Calculated properties

- fcc Cu(111) / Pnma Rh2Si(010) junction, bottom → top, 14:2 surface cells, ε_max = 2.7%, close-packed rows ∥: DFT (PBEsol) (remark: the same calculation in r2SCAN missed its lab check; an idealized interface) work of adhesion (between the lower Cu and the upper Rh2Si) 3.15 J/m²